Simulation summary

| formula | system | method | remark | s-orbital spin population in the atom's PAW sphere [electrons] | p-orbital spin population in the atom's PAW sphere [electrons] | d contribution to the atomic spin moment inside the PAW sphere [electrons] |
|---|---|---|---|---|---|---|
| low-density amorphous InGaZnO4 (5.24 g/cm³) | In atom (neighbours O at 2.06, 2.13, 2.18, 2.19, 2.26 and 2.46 Å; nearest metal Zn at 2.97 Å; 5.59 Å from the defect) at an O vacancy (charge +1; the missing O was bonded to 2 In and 1 Ga; nearest metals In at 1.9 Å, In at 2.0 Å, Ga at 2.1 Å, Ga at 2.9 Å and In at 3.5 Å) | r2SCAN meta-GGA | a learned potential made the glass; this form is never the stable one in HSE06 | 0.003 | 0.002 | 0.001 |